First-principles data

AsB (P6_3/mmc, no. 194), +3% (0001) biaxial strain, out-of-plane dimension fixed by r²SCAN+rVV10 -> lowest zone-center optical phonon frequency (negative if imaginary) 27.09 1/cm
B4Cr4FeMn (P4/m, no. 83), uniaxially strained by +0.75% along [001] by GGA-PBEsol -> volume per atom 8.6 Å³/atom
HfSi4Ta3 (Pmmn, no. 59) by optB88-vdW (remark: doubtful: it includes the strain energy of another functional's geometry) -> ΔE_f -0.20 eV atom⁻¹
InSe, two-dimensional structure by HSE06@PBE -> theoretical direct band gap 2.072 eV